| Compound | Space group | Case | Method | Remark | Magnetization M [μB per atom] |
|---|---|---|---|---|---|
| cubic Mn4CoRh7Al4 | No. 215 | in the Mn4CoCu7Al4 lattice | GGA-PBEsol | - | 1.0 |
| Bi3MnFeSb3O14 | R-3m | - | GGA-PBEsol | not the ground state | 0.4 |